With r2SCAN, we obtain for Zn$_{2}$CuP$_{2}$O$_{8}$ (space group P-1) (-1.2% biaxial strain in the (100) plane) a net moment of 0.1 μB per atom.